formula; space group; system; experimental value; theory; remark; result
tetragonal MnCoPd₃Ni₃; P-4m2; -; -; LDA; not the ground state; "crystal density 10.63 g cm⁻³; mean nearest-neighbor separation 2.534 Å; a 3.604 Å; lattice constant c 7.326 Å; mean Pd-site bond distance (CN = 12) 2.571 Å"
cubic CdSe; F-43m; cell parameters taken from HgSe; "CdSe (F-43m): Young's modulus 53 GPa (film, on GaSb (211)B substrate, nanoindentation); unstrained CdSe (P63mc): shear modulus 15.3 GPa, Poisson's ratio 0.37"; Stillinger-Weber (force field); -; "Hill shear modulus 30.66 GPa; polycrystalline Young's modulus (Hill) 76.62 GPa; elastic constant C11 84.27 GPa; elastic constant C12 34.29 GPa; elastic constant C44 35.15 GPa; Poisson's ratio (Hill) 0.249"
monoclinic SiGeO₄; P2₁/c; -; -; PW91; -; theoretical band gap 3.16 eV
trigonal Ag₂InScO₄; P-3m1; (0001) biaxial strain, ε = -1%; -; PET-MAD-S 1.6 (machine-learned potential); -; cell volume per atom 14.0 A^3/atom
hexagonal Zn₃Se₂Te; P6₃mc; -; -; PBEsol; -; electron band mass 0.09 mₑ
trigonal HfZrVN₃; P3m1; under +6.75% shear between [11-20] and [0001]; -; PBE; doubtful; "density of states within about 0.2 eV of the Fermi energy 0.526 states/eV per atom; ΔE vs. the undeformed cell 28.34 meV/atom; shear stress 12.27 GPa"
rhombohedral MoSTe; R3m; -; -; MACE-MPA-0 (machine-learned potential); doubtful: it includes the strain energy of another functional's geometry; ΔE_f -0.48 eV atom⁻¹
Al4AsP3; P-43m; -; -; PBEsol; -; direction-averaged hole mass m_h (harmonic mean) 0.309 mₑ
orthorhombic ZrGe₂SiO₈; Amm2; -; -; PBE; -; "crystal density 5.289 g cm⁻³; mean nearest-neighbor separation 1.875 Å; a 6.460 Å; b lattice parameter 12.97 Å; lattice constant c 5.885 Å"
rhombohedral La₂RuAlO₆; R-3; -1% strain applied along the [0001] axis; -; PBEsol; -; "density of states within about 0.2 eV of the Fermi energy 0.446 states/eV per atom; spin polarization near the Fermi level -88.37 %; maximum local spin moment 0.545 μB; ΔE vs. the undeformed cell 0.679 meV/atom; uniaxial stress (tension positive) -1.846 GPa"
wurtzite CuCl; -; -; CuCl (F-43m): band gap 3.3 eV (approximate); B3LYP; -; theoretical band gap 2.11 eV
cubic CuInIr₄O₈; F-43m; -1.2% strain applied along the [110] axis; -; PBE; -; "crystal density 10.16 g cm⁻³; mean nearest-neighbor separation 2.097 Å; smallest first-neighbour distance of iridium 2.078 Å; distance from iridium to the furthest atom in its first coordination sphere 2.095 Å; mean transverse strain ε_trans 0.474 %"
KLaTi2O6; P4/mmm; -; -; PBE; doubtful: the cells may differ in a second way, such as a distortion that only some of them made, so their differences needn't come from the stated change; cell volume per atom 12.2 A^3/atom
VTe₂; -; freestanding sheet; -; HSE06; -; theoretical band gap 0.00 eV
hexagonal Ca₃VCAs₂; P-6m2; -; -; PBE; doubtful: the run may have ended in a false, metastable or unconverged electronic or spin state; net magnetic moment μ 0.00 μB per atom
rhombohedral Mg₂GeSnO₆; R3; -; -; r2SCAN; -; direction-averaged hole mass m_h (harmonic mean) 1.859 mₑ